{"formula": "titanium tungsten silicide (TiWSi2)", "sg": "No. 31", "xc": "TM", "formation energy per atom [eV per atom]": -0.52}
{"formula": "zirconium molybdenum selenide (ZrMoSe4)", "sg": "No. 187", "xc": "rVV10", "formation energy per atom [eV per atom]": -0.80}